Simulation summary

compound & symmetry & case & method & remark & result \\
\hline
amorphous multicomponent oxide with In, Ga and Zn cations in a mole ratio of 1:3:6 & - & Ga atom (neighbours O at 1.86, 1.87 and 1.91 Å; nearest metal Zn at 3.03 Å; 2.13 Å from the defect) with the most spin in its sphere at an O vacancy holding one H (charge 0; as H on metal; the missing O was bonded to 1 In, 1 Ga and 1 Zn; nearest metals Ga at 2.1 Å, Zn at 2.2 Å, In at 2.2 Å, Zn at 3.3 Å and Zn at 3.5 Å) & HSE06 on r²SCAN geometries & a learned potential made the glass; it may ionize in a larger cell; this form is never the stable one in HSE06 & site-projected s spin magnetisation (PAW sphere) 0.201 electrons; p-orbital spin population in the atom's PAW sphere 0.134 electrons; n$_{d}$↑ − n$_{d}$↓ in the atom's PAW sphere 0.001 electrons \\
wurtzite GaN & - & Cd-on-Ga substitution paired with a Mg-on-Ga substitution, in its lowest form at each charge & hybrid DFT (HSE06) & the pair may not be bound; not checked against measurements & (−1/−2) level relative to the valence band maximum 1.16 eV; pressure derivative of the (-1/-2) level position above the valence-band maximum 2 meV/GPa; pressure derivative of the (-1/-2) level depth below the conduction-band minimum 36 meV/GPa \\
a-InGaO (In:Ga = 3:1) & - & O atom (bonded to 2 In and 1 Ga; to 3 In and 1 Ga without the defect; 2.85 Å from the defect) at an O vacancy holding one H (charge +1; as H on metal; the missing O was bonded to 3 In and 1 Ga; nearest metals Ga at 1.8 Å, In at 2.2 Å, In at 2.3 Å, In at 2.8 Å and Ga at 3.4 Å) & DFT (r2SCAN) & such values missed their lab check; a learned potential made the glass & ¹⁷O quadrupolar coupling constant C_Q 3.90 MHz; EFG tensor asymmetry 0.46 \\
TiTaN$_{2}$ & No. 141 & Fe-on-N substitution, an ordered alloy & PBEsol on r²SCAN geometries & not checked against measurements & dissolution energy of Fe with bulk Fe and N$_{2}$ as reference states 5.46 eV \\
reaction SiH$_{4}$* + Br* -> SiH$_{3}$* + HBr* on silicon-terminated NbSi$_{2}$(10$\bar{1}$2) precovered with 6.5 Br/nm² & - & 1.53 nm² cell & harmonic transition-state theory on RPBE//rev-vdW-DF2 & the surface itself rearranges; the barrier may be too high, as the path starts above the reactants' lowest state; the layer rearranges into a higher form than its reference, and a lower one may exist & 200 °C forward rate constant per site at unit coverages, log10(k/s⁻¹) -15.4; 300 °C forward rate constant per site at unit coverages, log10(k/s⁻¹) -10.7; 400 °C forward rate constant per site at unit coverages, log10(k/s⁻¹) -7.4; log10 of the backward rate constant in site⁻¹ s⁻¹ at 300 °C and unit coverages -5.6 \\
non-crystalline Ga$_{2}$O$_{3}$ & - & Ga atom (bonded to 5 O; to 4 O without the defect; 2.87 Å from the defect) at an O vacancy holding two H (charge +2; as one H on metal and a hydroxyl; the missing O was bonded to 3 Ga; nearest metals Ga at 1.8 Å, Ga at 1.8 Å, Ga at 2.3 Å, Ga at 2.9 Å and Ga at 3.3 Å) & LAK on r²SCAN geometries & such values missed their lab check; a learned potential made the glass & ⁷¹Ga QCC (C_Q) 10.1 MHz \\
RuO$_{2}$ & No. 136 & cleavage along the (100) plane, rutile-type structure, cut between atomic planes 0.50 Å apart, with O outermost on both sides & RPBE on rescaled r²SCAN geometries & not checked against measurements; alternating moments, which are left out, would lower it & unrelaxed work of separation (both surfaces combined) 2.95 J/m^2; rigid-block cohesive strength estimated at the separation of maximum traction in r2SCAN 28.0 GPa \\
hydroxylated α-cristobalite SiO$_{2}$(101) (single silanols, 4.9 OH/nm²) & - & W atom (in CH3F4W; bonded to 4 F and C, and to O of the surface) of the adsorbed product of the step O-WF5* + AlMe3 → O-WMeF4* + AlMe2F (earlier: WF6 binds at O-H and loses F as HF), coverage 0.61 per nm² & HSE06 ΔSCF on r²SCAN+rVV10 geometries & its lab check passed, but had no case like this; its calibration, in a metal, may not carry over; the product may have lower forms; less sure, as electrons probably drifted into a level that the hole pulls down; functionals disagree widely; less sure for a transition metal in a compound & W 4f7/2 core-level binding energy (CLBE, from the surface's pre-adsorption vacuum level, aligned to one measured peak) 43.54 eV \\